Simulation summary

Formula	Case	Theory	E_vac − E_VBM [eV]
In2Ga4SeS5	isolated sheet	GGA-PBE	6.07